Q: What does DFT (r2SCAN) give for Ta2W (space group I4/mmm)?
A: The unscreened plasma energy of free electrons is 7.03 eV, the least unscreened plasma energy over polarisations is 5.94 eV, the lowest plasmon is 23.47 eV, the sunlight absorbed by an opaque piece is 37 %, the daylight through a 10 nm film is 24 % and the width of hyperbolic range is 0.00 eV.

Q: What does DFT (r2SCAN) give for NbRhPt (space group Cmcm)?
A: The unscreened plasma energy of free electrons is 4.32 eV, the least unscreened plasma energy over polarisations is 3.41 eV, the lowest plasmon is 12.81 eV, the sunlight absorbed by an opaque piece is 39 %, the daylight through a 10 nm film is 16 % and the width of hyperbolic range is 0.00 eV.

Q: What does DFT (r2SCAN) give for the Rh-Pd-Pt compound Rh$_4$PdPt$_4$ (space group I4/mmm, #139)?
A: The unscreened plasma energy of free electrons is 6.27 eV, the least unscreened plasma energy over polarisations is 6.16 eV, the plasmonic quality −ε1/ε2 at 633 nm is 0.93, the sunlight absorbed by an opaque piece is 21 %, the daylight through a 10 nm film is 14 % and the width of hyperbolic range is 0.00 eV.

Task: estimate the DFT (r2SCAN) result for Cu12Zn3Ga (space group P4/mmm).
Answer: unscreened plasma energy of free electrons 8.14 eV, least unscreened plasma energy over polarisations 7.86 eV, lowest plasmon 10.82 eV, plasmonic quality −ε1/ε2 at 633 nm 3.2, sunlight absorbed by an opaque piece 18 % and daylight through a 10 nm film 46 %

Q: What does DFT (r2SCAN) give for MnNi2Pd (space group P4/mmm)?
A: The unscreened plasma energy of free electrons is 5.90 eV, the least unscreened plasma energy over polarisations is 5.82 eV, the lowest plasmon is 10.12 eV, the sunlight absorbed by an opaque piece is 38 %, the daylight through a 10 nm film is 16 % and the width of hyperbolic range is 0.00 eV.

Task: estimate the DFT (r2SCAN) result for the Pd-Pt-Ag compound PdPt$_2$Ag (space group P4/mmm, #123).
Answer: unscreened plasma energy of free electrons 6.64 eV, least unscreened plasma energy over polarisations 6.11 eV, plasmonic quality −ε1/ε2 at 633 nm 0.91, sunlight absorbed by an opaque piece 24 %, daylight through a 10 nm film 22 % and width of hyperbolic range 0.00 eV

Q: What does DFT (r2SCAN) give for the palladium platinum silver boride PdPt$_2$AgB (space group P4/mmm, #123)?
A: The unscreened plasma energy of free electrons is 2.47 eV, the lowest plasmon is 13.60 eV, the plasmonic quality −ε1/ε2 at 633 nm is 0.46, the sunlight absorbed by an opaque piece is 38 %, the daylight through a 10 nm film is 22 % and the width of hyperbolic range is 0.00 eV.

Task: estimate the DFT (r2SCAN) result for the Ca-Pd-Zn-Ga compound CaPdZn$_2$Ga (space group Imm2, #44).
Answer: unscreened plasma energy of free electrons 6.09 eV, least unscreened plasma energy over polarisations 5.62 eV, lowest plasmon 12.59 eV, plasmonic quality −ε1/ε2 at 633 nm 1.1, sunlight absorbed by an opaque piece 26 % and daylight through a 10 nm film 35 %

Q: What does DFT (r2SCAN) give for the barium copper aluminum germanide Ba$_2$Cu$_3$AlGe$_4$ (space group P$\bar{4}$m2, #115)?
A: The unscreened plasma energy of free electrons is 4.19 eV, the least unscreened plasma energy over polarisations is 2.30 eV, the lowest plasmon is 12.53 eV, the sunlight absorbed by an opaque piece is 46 %, the daylight through a 10 nm film is 34 % and the width of hyperbolic range is 0.00 eV.

Task: estimate the DFT (r2SCAN) result for Heusler TmAu$_2$In.
Answer: unscreened plasma energy of free electrons 6.70 eV, lowest plasmon 12.50 eV, plasmonic quality −ε1/ε2 at 633 nm 1.8, sunlight absorbed by an opaque piece 26 %, daylight through a 10 nm film 36 % and mean interband ε2 from 800 to 2500 nm 39

Task: estimate the DFT (r2SCAN) result for the Mg-Au-In compound Mg$_4$AuIn$_2$ (space group I4/mmm, #139).
Answer: unscreened plasma energy of free electrons 6.89 eV, least unscreened plasma energy over polarisations 5.51 eV, lowest plasmon 10.84 eV, plasmonic quality −ε1/ε2 at 633 nm 1.3, sunlight absorbed by an opaque piece 20 % and daylight through a 10 nm film 20 %

Task: estimate the DFT (r2SCAN) result for ScPd3In2 (space group P-3m1).
Answer: unscreened plasma energy of free electrons 5.08 eV, least unscreened plasma energy over polarisations 4.50 eV, lowest plasmon 11.98 eV, plasmonic quality −ε1/ε2 at 633 nm 0.27, sunlight absorbed by an opaque piece 39 % and daylight through a 10 nm film 41 %